DFT results

Formula & Space group & Functional & Result \\
\hline
PrAuSn & P6₃mc, no. 186 & DFT (r2SCAN) & interband imaginary permittivity ε″ at 0.5 eV 3.9; interband imaginary permittivity ε″ at 0.75 eV 22; interband imaginary permittivity ε″ at 1 eV 14; interband imaginary permittivity ε″ at 1.25 eV 16; interband imaginary permittivity ε″ at 1.5 eV 24; interband imaginary permittivity ε″ at 2 eV 37 \\
Y₂CuSn₃ & Fmmm, no. 69 & DFT (r2SCAN) & minimum Cu–Sn interatomic distance 2.45 Å; minimum Y–Sn interatomic distance 3.29 Å \\
CsMgCrF₆ & P312, no. 149 & r²SCAN+U & ⟨V_Bader⟩(Cs) 36.7 Å^3; ⟨V_Bader⟩(Mg) 4.5 Å^3; ⟨V_Bader⟩(Cr) 7.6 Å^3; ⟨V_Bader⟩(F) 15.9 Å^3 \\
YbCrMnP2 & I-4m2 & DFT (r2SCAN) & magnetization M 0.17 μ_B/atom \\